Calculated properties

| crystal | theory | Cd-Cl distance (centre to ligand) [Å] | intrinsic atomic orbital charge on the central Cd [e] | Bader charge on the central Cd [e] |
|---|---|---|---|---|
| gaseous CdCl2 | PBE0-D3(BJ) | 2.262 | 1.32 | 1.08 |